Formula & Symmetry & Method & Result \\
\hline
Mn3VSb2(PO4)6 & R3 & r2SCAN+U & per-atom electron population of the occupied Mn(3d) states 5.0; mean energy of the filled manganese 3d states measured from the valence band edge -3.08 eV; per-atom electron population of the occupied V(3d) states 2.9; mean energy of the filled vanadium 3d states measured from the valence band edge -3.95 eV; per-atom electron population of the occupied Sb(5s) states 1.7; mean energy of the filled antimony 5s states measured from the valence band edge -7.47 eV \\
Ag1 Bi2 Nb1 O6 & #14 & DFT-r2SCAN & per-atom electron population of the occupied Nb(4d) states 2.5; mean energy of the filled niobium 4d states measured from the valence band edge -4.28 eV; per-atom electron population of the occupied O(2p) states 5.0; mean energy of the filled oxygen 2p states measured from the valence band edge -3.00 eV \\